Cl–H bond scission in adsorbed HCl on Mo(110) with a Cl precoverage of 8.9 × 10^14 cm⁻², 1.12 nm² cell
functional: rev-vdW-DF2
remark: not checked against measurements; the layer rearranges into a higher form than its reference, and a lower one may exist
reaction energy (each species adsorbed separately): -0.64 eV

low-cristobalite SiO₂(101) with 4.9 single silanol groups per square nanometre, reaction O-H* + Mo(NMe2)4 → O-Mo(NMe2)3* + HNMe2 (first ligand exchange), 1.63 nm² cell
functional: rev-vdW-DF2//r2SCAN+rVV10
remark: not checked against measurements; a structure isn't fully relaxed
reaction energy (from the separated reactants to the separated products): -0.49 eV

Si(111):H with one H per top Si, etch step (*Si)2SiF2 → the surface without it + SiF2(g) (SiF2 leaving; once the site has reacted with 1 HF), 1.15 nm² cell
functional: rev-vdW-DF2//r2SCAN+rVV10
remark: r2SCAN+rVV10 missed its lab check on desorption
reaction energy (to the separated products): 2.65 eV

SiClN(CH₃)₂(ads) → SiN(CH₃)₂(ads) + Cl(ads) on Si-terminated Mo₅Si₃(110)
functional: optB88-vdW//rev-vdW-DF2
remark: not checked against measurements
reaction energy (each species adsorbed separately): -0.51 eV

conversion of surface-bound cyclo[C(CHCH)CHCHCHCHCH] to cyclo[C(CHC)CHCHCHCHCH] by O adatoms, with OH* as co-product, on Ru(10-15)
functional: RPBE//rev-vdW-DF2
remark: not checked against measurements
reaction energy (each species adsorbed separately): -0.04 eV

(110) surface of tungsten carrying 0.9 Cl per nm² on the terrace, etch step *WCl4 + *Cl → WCl5(g) (the W is an adatom, and takes Cl from the terrace), 1.13 nm² cell
functional: rev-vdW-DF2//r2SCAN+rVV10
remark: not checked against measurements; the open-shell product is less sure
reaction energy (to the separated products): 6.49 eV

CH₃C(CH₃)NH(ads) → CH₃C(CH₃)N(ads) + H(ads) on Si-terminated Mo₃Si(110)
functional: RPBE//rev-vdW-DF2
remark: not checked against measurements
reaction energy (each species adsorbed separately): -0.12 eV

reaction MoO2Cl2* + SiH3* → MoO2Cl* + SiH3Cl* on Si-terminated hexagonal MoSi2(10-11)
functional: rev-vdW-DF2
remark: this method puts whole depositions too far uphill
reaction energy (each species adsorbed separately): 0.52 eV

reaction SiH2Cl* → SiHCl* + H* on Si-terminated ZrSi2(021) (axes c < a < b)
functional: r2SCAN+rVV10//rev-vdW-DF2
remark: not checked against measurements
reaction energy (each species adsorbed separately): -0.39 eV

the reaction BF* + H* → HF* + B* on Ir(111)
functional: optB88-vdW//rev-vdW-DF2
remark: not checked against measurements
reaction energy (each species adsorbed separately): 2.25 eV

CH₃NH(a) → CH₃(a) + NH(a) on the rhodium (111) surface
functional: r2SCAN+rVV10//rev-vdW-DF2
remark: not checked against measurements; the slab's lower magnetic state isn't used
reaction energy (each species adsorbed separately): -0.39 eV

amorphous Al₂O₃ surface with an OH density of 7.2 nm⁻², reaction O-H* + ZnEt2 → O-ZnEt* + C2H6 (ZnEt2 = diethylzinc), 1.11 nm² cell
functional: HSE06-D3(BJ)//r2SCAN+rVV10
remark: not checked against measurements; one patch of a glass that a learned potential made; the slab has a lower form
reaction energy (from the separated reactants to the adsorbed products): -2.31 eV
reaction energy (from the separated reactants to the separated products): -2.00 eV
desorption energy of the gaseous product: 0.31 eV

clean TiN (100) facet, reaction HfCl4 → HfCl3* + Cl* at a full inhibitor layer of ethanol (bound by EtOH → C2H5O* + ½ H2; 6.7 per nm²), less one molecule per cell,, 1.78 nm² cell
functional: optB88-vdW//r2SCAN+rVV10
remark: not checked against measurements
reaction energy (from the separated reactants to the adsorbed products): -2.54 eV